Simulation summary

Task: estimate the DFT-r2SCAN result for a neutral Ca vacancy in SrCa2Pd2Pt7 (R-3m) (Ca-rich).
Answer: formation energy 3.61 eV

Q: What does DFT-r2SCAN give for a neutral B vacancy in Sr6CaZr(BO3)6 (R-3) (B-rich)?
A: The formation energy is 8.60 eV.

Q: What does r²SCAN+U give for a neutral O monovacancy in VFeLaCaO6 (Pc, No. 7) (Wyckoff 2a, (x, y, z) = (0.06, 0.03, 0.29), O-rich chemical potentials)?
A: The formation energy is 4.18 eV.

Task: estimate the DFT-r2SCAN result for a neutral O vacancy in Y(SeO4)F (C2/m) (site 4i at 0.24 0 0.48, O-rich).
Answer: formation energy 0.81 eV

Task: estimate the DFT-r2SCAN result for a neutral Cu monovacancy in CuGd2O4 (I4/mmm, No. 139) (μ_Cu at the Cu-rich limit).
Answer: formation energy 1.77 eV

Q: What does DFT-r2SCAN give for a neutral Bi monovacancy in InBiO2 (P63/mmc, No. 194) (μ_Bi at the Bi-rich limit)?
A: The formation energy is 0.41 eV.

Q: What does DFT-r2SCAN give for a neutral O monovacancy in ordered Mg0.5Zn0.5O (P3m1, No. 156) (Wyckoff 1a, (x, y, z) = (0, 0, 0.61), O-rich chemical potentials)?
A: The formation energy is 4.61 eV.

Q: What does r²SCAN+U give for a neutral As vacancy in CoAs2O6 (P-31m) (As-rich)?
A: The formation energy is 10.30 eV.

Task: estimate the DFT-r2SCAN result for a neutral Y vacancy in YCu2 (Imma) (Y-rich).
Answer: formation energy 3.00 eV

Task: estimate the DFT-r2SCAN result for a neutral Rh monovacancy in ZnCuRhNi (F-43m, No. 216) (μ_Rh at the Rh-rich limit).
Answer: formation energy 0.38 eV

Task: estimate the DFT-r2SCAN result for a neutral Ga vacancy in Ca3Rh2Ga3 (Pnma) (site 4c at 0.36 0.25 0.58, Ga-rich).
Answer: formation energy 1.85 eV

Q: What does DFT-r2SCAN give for a neutral In vacancy in spinel ZnIn2O4 (Fd-3m) (In-rich)?
A: The formation energy is 8.67 eV.

Task: estimate the r²SCAN+U result for a neutral O vacancy in BiWO2 (R-3m) (O-rich).
Answer: formation energy 3.89 eV

Q: What does DFT-r2SCAN give for a neutral Mg vacancy in SrMg3SiN4 (I41/a) (site 16f at 0.02 0.41 0.56, Mg-rich)?
A: The formation energy is 5.27 eV.

Task: estimate the DFT-r2SCAN result for a neutral Sr monovacancy in Sn3Sr9O2 (P-3m1, No. 164) (6i site at (0.17, 0.83, 0.33), Sr-rich conditions).
Answer: formation energy 0.62 eV

Task: estimate the DFT-r2SCAN result for a neutral S monovacancy in Pd2BaS4 (P21/m, No. 11) (Wyckoff 2e, x = 0.8, y = 0.25, z = 0.51, sulfur-rich growth conditions).
Answer: formation energy 0.90 eV

Q: What does r²SCAN+rVV10 give for a neutral N vacancy in C14H13N5OZn (P-1) (site 2i at 0.09 0.87 0.09, N-rich)?
A: The formation energy is -0.01 eV.

Task: estimate the r²SCAN+rVV10 result for a neutral S monovacancy in AuPS4 (P-1, No. 2) (2i site at (0.33, 0.97, 0.83), S-rich conditions).
Answer: formation energy 1.41 eV

Task: estimate the DFT-r2SCAN result for a neutral In vacancy in YPdIn (P-62m) (In-rich) (remark: ends as Pd on In's site beside a vacancy of Pd).
Answer: formation energy 1.93 eV

Task: estimate the DFT-r2SCAN result for a neutral S monovacancy in ZnS (P3m1, No. 156) (Wyckoff 1a, (x, y, z) = (0, 0, 0.34), S-rich chemical potentials).
Answer: formation energy 4.02 eV

Task: estimate the DFT-r2SCAN result for a neutral Rh monovacancy in In5RhY3 (P-62m, No. 189) (μ_Rh at the Rh-rich limit).
Answer: formation energy 2.19 eV

Task: estimate the DFT-r2SCAN result for a neutral Y vacancy in Y2AlGe3 (Pnma) (site 4c at 0.17 0.25 0.41, Y-rich).
Answer: formation energy 2.86 eV

Task: estimate the DFT-r2SCAN result for a neutral Sr monovacancy in Ga10PdSr3O20 (C2/m, No. 12) (Wyckoff 2a, (x, y, z) = (0, 0, 0), Sr-rich chemical potentials).
Answer: formation energy 9.54 eV

Q: What does DFT-r2SCAN give for a neutral O monovacancy in WGd6O12 (R-3, No. 148) (Wyckoff position 18f (0.04, 0.18, 0.89), in the O-rich limit)?
A: The formation energy is 6.03 eV.